Simulation summary

At the r2SCAN level, GaIn5P3Sb3 (Pmm2) shows a density of 5.224 g/cm³, a mean distance to the nearest neighbour of 2.630 Å, a lattice constant a of 4.343 Å, a lattice constant b of 4.360 Å, a lattice constant c of 18.50 Å and a mean distance from the P site to its 4 nearest neighbours of 2.580 Å.
According to EAM (force field), CuFe2Pd9 (P4/mmm) has a bulk modulus of 191 GPa.
According to N12, B4Mo (Immm) has a density of states within about 0.2 eV of the Fermi level of 0.075 states/eV per atom.
According to WC, Mo (Im-3m) (-2.4% [001] uniaxial strain) has a density of states within about 0.2 eV of the Fermi level of 0.636 states/eV per atom and a mean Fermi velocity of 7.876 10⁵ m/s.